First-principles data

- the gas-phase abstraction WH2Cp2 + F → WHCp2 + HF: ωB97X-D3(BJ) charge on W in the first product from Hirshfeld population analysis 0.20 e, new F–H bond length in the second product 0.93 Å, second-product Mayer bond order for the newly created F–H bond 0.97, Hirshfeld partial charge q(F) in the second product -0.22 e